clean cobalt (0001) versus OH-terminated amorphous SiO$_{2}$ (4.1 OH/nm²), initial uptake of bis(cyclopentadienyl)cobalt after the inhibitor aniline (100 Pa; a layer with a one-molecule gap in each cell wherever it stays), under 10 Pa of precursor by transition-state theory on optB88-vdW//r²SCAN+rVV10 (no better than guessing on published processes) (remark: r2SCAN+rVV10 missed its lab check on sticking probabilities; first steps on ideal surfaces, not a film's selectivity; one patch of a glass that a learned potential made; the slab has a lower form; this approach missed its lab check on selectivity; uptake on Co(0001) is rough) → orders of magnitude by which uptake on Co(0001) is faster than on SiO$_{2}$ at 150 °C 7.1, orders of magnitude by which uptake on Co(0001) is faster than on SiO$_{2}$ at 250 °C 5.6, orders of magnitude by which uptake on Co(0001) is faster than on SiO$_{2}$ at 350 °C 4.6